Calculated properties

formula	system	theory	remark	result
the bcc V(110) / hcp Ru(0001) junction	listed from the bottom up, strained by up to 2.5%, close-packed rows parallel	LDA + Landauer transport	the same calculation in r2SCAN missed its lab check; an idealized interface; its magnetic state is unsure	specific resistance (resistance × area) 0.557 fΩ m²; R̄ (incident from bottom V) 57.1 %; electron reflection coefficient R (mean), top Ru side incidence 45.3 %; area-normalised Landauer conductance, G/A 0.9195 ×10¹⁵ S/m²
Σ7 (41-50)[0001] symmetric tilt grain boundary in hcp Zr	-	r2SCAN + Landauer transport	this method missed its lab check; may include another fault beside the boundary; a lower structure may exist; may depend on the cell's size; the boundary changed form in its last relaxation	specific resistance (resistance × area) 2.65 fΩ m²; mean reflection coefficient for electrons 55.9 %; area-normalised Landauer conductance, G/A 0.2113 ×10¹⁵ S/m²
(11-25) TB in TaN (WC structure)	-	PBEsol + Landauer transport	the same calculation in r2SCAN missed its lab check on pure metals' clean boundaries; sensitive to the cell, as the crystal has few channels	specific resistance (resistance × area) 69.6 fΩ m²; mean reflection coefficient for electrons 70.4 %; area-normalised Landauer conductance, G/A 0.01012 ×10¹⁵ S/m²
bcc Ta Σ3[1-10](441)/(225) ATGB	-	LAK + Landauer transport	the same calculation in r2SCAN missed its lab check; may include another fault beside the boundary; a lower structure may exist; may depend on the cell's size	specific resistance (resistance × area) 1.34 fΩ m²; average reflection probability R for electrons incident from the (441) grain 68.5 %; average reflection probability R for electrons incident from the (225) grain 68.8 %; area-normalised Landauer conductance, G/A 0.5141 ×10¹⁵ S/m²